Simulation summary

BeZnSe2 [Pmn21], (010) surface, 7.6 Å film
functional: r²SCAN+rVV10
ionization potential (IP): 5.93 eV

Sn4GeTe5 [I4], (100) surface, 14.7 Å film
functional: LDA
ionization potential (IP): 4.69 eV